Computed values

PET-OMAD-S (machine-learned potential) gives IrCu in P-6m2 a V/N of 13 Å3/atom. PBE predicts that O3-CoNaO2 (at 2.5 GPa) has a V/N of 10 Å3/atom.